Calculated properties

TmTe2 (P4/nmm) by r2SCAN+rVV10, harmonic => highest r2SCAN phonon frequency 180 cm^-1, frequency of the most unstable phonon mode from r2SCAN (negative, or 0 if all modes are stable) 0 cm^-1, r2SCAN-calculated lowest optical vibrational frequency at Γ (minus sign for imaginary modes) 57 cm^-1, mean vibration frequency of tellurium atoms with the r²SCAN meta-GGA 102 cm^-1, single-axis r.m.s. atomic displacement √⟨u²⟩ of Te at T = 0 K (r2SCAN meta-GGA) 0.0389 Å, r²SCAN average force constant of tellurium 87 N/m
InNaTe (#63) by r2SCAN+rVV10, harmonic => highest r2SCAN phonon frequency 203 cm^-1, frequency of the most unstable phonon mode from r2SCAN (negative, or 0 if all modes are stable) 0 cm^-1, r2SCAN-calculated lowest optical vibrational frequency at Γ (minus sign for imaginary modes) 28 cm^-1, mean vibration frequency of sodium atoms with the r²SCAN meta-GGA 118 cm^-1, single-axis r.m.s. atomic displacement √⟨u²⟩ of Na at T = 0 K (r2SCAN meta-GGA) 0.0827 Å, r²SCAN average force constant of sodium 20 N/m
Nd3Te4 (#220) by r2SCAN+rVV10, harmonic => highest r2SCAN phonon frequency 137 cm^-1, frequency of the most unstable phonon mode from r2SCAN (negative, or 0 if all modes are stable) 0 cm^-1, r2SCAN-calculated lowest optical vibrational frequency at Γ (minus sign for imaginary modes) 39 cm^-1, mean vibration frequency of tellurium atoms with the r²SCAN meta-GGA 100 cm^-1, single-axis r.m.s. atomic displacement √⟨u²⟩ of Te at T = 0 K (r2SCAN meta-GGA) 0.0391 Å, r²SCAN average force constant of tellurium 83 N/m